Simulation summary

bare Si(100)-p(2×2) surface with asymmetric dimers, one impact of a neutral 50 eV Ar atom, incident along the normal, aimed at a point 0.1 Å from the middle of the widest gap between the top atoms, on a line that passes 2.00 Å from Si 1.4 Å below the top and 0.10 Å from Si 2.7 Å below the top, slab at 0 K, depths below the host's highest atom, negative above it / r²SCAN molecular dynamics (remark: one trajectory, not a mean) / Ek(projectile) at t = 0.8 fs: 50.03 eV / Ek(projectile) at t = 5 fs: 49.98 eV / Ek(projectile) at t = 9.2 fs: 49.68 eV / Ek(projectile) at t = 13.4 fs: 48.51 eV / Ek(projectile) at t = 17.7 fs: 44.85 eV / Ek(projectile) at t = 22.3 fs: 36.45 eV
intermediate of the gas-phase oxidative addition Rh(MeCp) + H2 → RhH2(MeCp), triplet, with both the old and the new bonds / r²SCAN-D4//ωB97X-D3(BJ) (remark: not checked against measurements) / enthalpy relative to the separated reactants at 298 K: -100.9 kJ/mol
bare Si(001)-2×1 surface with one As atom buried just below the reaction site, reaction SiH2Cl2(g) → SiHCl2* + H* (dissociative adsorption) at the two atoms of one dimer (bare Si and bare Si), 2.36 nm² cell / transition-state theory on r²SCAN+rVV10 (remark: this method missed its lab check on barriers) / log10 of the reaction rate per free site in s⁻¹ from the gas at 1 Torr and 400 °C: 1.5 / log10 of the reaction rate per free site in s⁻¹ from the gas at 1 Torr and 600 °C: 1.5 / log10 of the reaction rate per free site in s⁻¹ from the gas at 1 Torr and 800 °C: 1.5 / log10 of the reaction rate per free site in s⁻¹ from the gas at 1 Torr and 1000 °C: 1.6 / lg(k/s⁻¹), adsorbed state → TS, at 400 °C: 10.3 / lg(k/s⁻¹), adsorbed state → TS, at 600 °C: 10.7
the transition state of the gas-phase ligand exchange Ni(CH2CHCH2)Cp + SiH2Cl2 → NiHCp + SiHCl2CH2CHCH2, triplet path / ωB97X-D3(BJ) / forming Si–C bond length: 2.08 Å / Mayer bond order between the bond-forming Si and C atoms: 0.70